K2Ga3 [I4/mmm]
functional: PBE
density: 3.32 g/cm³
energy above competing phases: 4 meV/atom
cohesive energy: 2.08 eV/atom